| formula | space group | functional | result | measured |
|---|---|---|---|---|
| ilmenite-type MgGeO3 | R-3 | HSE | electronic contribution to the dielectric constant 3.30; refractive index 1.82; optical birefringence 0.076; sub-bandgap reflectance 0.084; electronic polarizability volume 5.02 Å³ per formula unit | MgGeO3 (phase not stated): refractive index = 1.741 (at 589 nm, least principal value) |
| LaMg2ZnP3 | P6_3/mmc | HSE | electronic contribution to the dielectric constant 8.60; refractive index 2.93; optical birefringence 0.223; sub-bandgap reflectance 0.241; electronic polarizability volume 27.2 Å³ per formula unit | - |
| MgHgCd2Se4 | I-42m | r²SCAN and r²SCAN+rVV10 | electronic contribution to the dielectric constant 6.50; lattice contribution to the permittivity ε_latt 4.57; refractive index 2.55; optical birefringence 0.011; sub-bandgap reflectance 0.190; electronic polarizability volume 34.5 Å³ per formula unit | - |
| MnOSe | Pnma | HSE | electronic contribution to the dielectric constant 11.4; refractive index 3.37; optical birefringence 1.698; sub-bandgap reflectance 0.295; electronic polarizability volume 8.68 Å³ per formula unit | - |